Ba$_{3}$Lu$_{2}$O$_{5}$Se (P4/mmm) by r²SCAN → E$_{f}$ -3.22 eV atom⁻¹
CsGaUO2(PO4)2 (P-1) by r²SCAN → E$_{f}$ -2.67 eV atom⁻¹
UGe$_{3}$S$_{6}$ (P2$_{1}$/m) by r²SCAN+rVV10 → E$_{f}$ -0.71 eV atom⁻¹
Sc$_{6}$Ir$_{5}$Ag (Immm) by r²SCAN → E$_{f}$ -0.98 eV atom⁻¹
Rb$_{4}$NaNp$_{3}$Se$_{8}$ (R-3m) by r²SCAN+rVV10 → E$_{f}$ -1.64 eV atom⁻¹
Sc4TiTa3N8 (R-3m) by r²SCAN → E$_{f}$ -1.81 eV atom⁻¹
MnC5O5I (Cmcm) by r²SCAN+U+rVV10 → E$_{f}$ -0.65 eV atom⁻¹
Pt$_{6}$GaSn (P4/mmm) by r²SCAN → E$_{f}$ -0.43 eV atom⁻¹
Tl$_{3}$Sc$_{2}$SbSe$_{6}$ (C2/m) by r²SCAN+rVV10 → E$_{f}$ -1.10 eV atom⁻¹
Ba$_{2}$Mg$_{5}$Zn$_{4}$ (C2/m) by r²SCAN → E$_{f}$ -0.11 eV atom⁻¹
BaLa$_{2}$CdO$_{5}$ (I4/mcm) by r²SCAN → E$_{f}$ -2.91 eV atom⁻¹
Mn$_{2}$Co (I4/mmm) by r²SCAN → E$_{f}$ -0.23 eV atom⁻¹
Mn$_{6}$Ga$_{2}$CN (Fm-3m) by r²SCAN → E$_{f}$ -0.31 eV atom⁻¹
ZrPd$_{5}$Zn (P4/mmm) by r²SCAN → E$_{f}$ -0.61 eV atom⁻¹
Ti$_{2}$PdC (P6$_{3}$/mmc) by r²SCAN → E$_{f}$ -0.76 eV atom⁻¹
MgMnNi2C (P4/mmm) by r²SCAN → E$_{f}$ -0.10 eV atom⁻¹
SrY$_{2}$Se$_{3}$ (P-3m1) by r²SCAN+rVV10 → E$_{f}$ -2.15 eV atom⁻¹
BaLaMgTaO$_{6}$ (F-43m) by r²SCAN → E$_{f}$ -3.33 eV atom⁻¹
ordered Mg$_{0.8}$Zn$_{0.2}$Ag (P4/mmm) by r²SCAN → E$_{f}$ -0.18 eV atom⁻¹
Rb$_{2}$GeBr$_{2}$F$_{4}$ (I4/mmm) by r²SCAN+rVV10 → E$_{f}$ -2.42 eV atom⁻¹
Nb2VAuN (P4/mmm) by r²SCAN → E$_{f}$ -0.65 eV atom⁻¹
Rb$_{2}$CuScCl$_{6}$ (Fm-3m) by r²SCAN+rVV10 → E$_{f}$ -2.09 eV atom⁻¹
Sr$_{3}$Au$_{3}$Ga$_{8}$ (C2/m) by r²SCAN → E$_{f}$ -0.51 eV atom⁻¹
RbMnH$_{4}$ (C2/m) by r²SCAN → E$_{f}$ -0.09 eV atom⁻¹
CrMn$_{2}$Co$_{3}$ (Cmmm) by r²SCAN → E$_{f}$ -0.03 eV atom⁻¹
Ni$_{3}$Al$_{15}$Ge$_{4}$ (Im-3m) by r²SCAN → E$_{f}$ -0.21 eV atom⁻¹
GeSbCl (P2/m) by r²SCAN+rVV10 → E$_{f}$ -0.42 eV atom⁻¹
SrSc(PO$_{4}$)$_{2}$ (C2/m) by r²SCAN → E$_{f}$ -2.85 eV atom⁻¹
Mg$_{2}$Ir$_{3}$PdSn$_{4}$ (P-4m2) by r²SCAN → E$_{f}$ -0.19 eV atom⁻¹
Ba$_{2}$Co(PO$_{4}$)$_{2}$ (P2$_{1}$/c) by r²SCAN+U → E$_{f}$ -2.84 eV atom⁻¹
MgIn2HfO6 (R3) by r²SCAN → E$_{f}$ -2.60 eV atom⁻¹
Cs$_{8}$Sb$_{2}$Po (Immm) by r²SCAN+rVV10 → E$_{f}$ -0.73 eV atom⁻¹